First-principles data

Formula, Space group, Case, Theory, Result
monoclinic strontium tin oxide SrSn₂O₃, P2₁/c, temperature: 300, r2SCAN+rVV10, "κL along the highest-κ direction at room temperature (r2SCAN, BTE) 5.53 W/m·K; directionally averaged lattice thermal conductivity κl at room temperature for a monoisotopic composition (Peierls–Boltzmann equation, r2SCAN) 3.45 W/m·K; 4ph scattering rate Γ_4ph normalised by the total rate for heat-carrying modes at room temperature (BTE with r2SCAN force constants) 5.0 %; thermal-conductivity-weighted median phonon mean free path at room temperature from r2SCAN BTE calculations 28.5 nm; r2SCAN phonon thermal conductivity in the a direction at room temperature from Boltzmann transport theory 1.41 W/m·K; κ_lat,b (300 K, BTE, r2SCAN) 5.53 W/m·K"
hexagonal magnesium nickel silicide MgNi₃Si₂, P6₃/mmc, -, PBEsol, K0 139 GPa
tetragonal calcium indium phosphide CaInP, P4/nmm, -, r2SCAN+rVV10, enthalpy of formation -0.88 eV atom⁻¹
orthorhombic HoCd₃Pb intermetallic, Imma, (105) facet, r2SCAN, surface energy per unit area 0.70 J m-2
orthorhombic sodium copper arsenide Na₂CuAs, Cmcm, (100) facet, r2SCAN, valence band maximum below the vacuum level 2.40 eV
rhombohedral potassium iridium sulfide KIrS₂, R3̄m, -, r2SCAN+rVV10, enthalpy of formation -0.88 eV atom⁻¹
tetragonal IrAl₅ intermetallic, I4/mcm, -, G0W0 from HSE06 with spin-orbit coupling, "E_inv (G0W0, negative for inverted bands) 1.16 eV; energy margin of the topological classification (G0W0) 1.16 eV"
orthorhombic Te₂SeO₇, Pmn2₁, -, HSEsol, net spin moment 0.00 μB per atom
triclinic CuS₂Br₆, P1̄, -, rev-vdW-DF2, cell volume per atom 27.1 Å^3/atom
HfZr5Si4, P4/m, -, r2SCAN, crystal density 6.67 g/cm³; E_compound − E_competing phases 0 meV/atom; cohesive energy (E_coh) 6.27 eV atom⁻¹; electronic density of states at the Fermi level N(EF) 0.72 per eV per atom
hexagonal RbAg₃Al₂ intermetallic, P6/mmm, (202̄1) facet, r2SCAN, surface energy per unit area 0.52 J m-2
hexagonal Bi₂Si₃O₉, P6₃/m, -, phonons at Γ and the response to a field (r2SCAN), low-frequency dielectric constant used as input to AMSET 9.8; effective polar-mode energy Epo 54 meV
Nb2Co, I4/mcm, -, r2SCAN, K0 210 GPa
GdS2, P21/c, -, r2SCAN, K0 83 GPa
BiGa2S4, P4/nnc, -, r2SCAN, crystal density 4.52 g/cm³; E_compound − E_competing phases -34 meV/atom; cohesive energy (E_coh) 3.52 eV atom⁻¹
orthorhombic barium magnesium selenide BaMg₂Se₃, Immm, -, r2SCAN+rVV10, crystal density 4.48 g/cm³; E_compound − E_competing phases 34 meV/atom; cohesive energy (E_coh) 4.08 eV atom⁻¹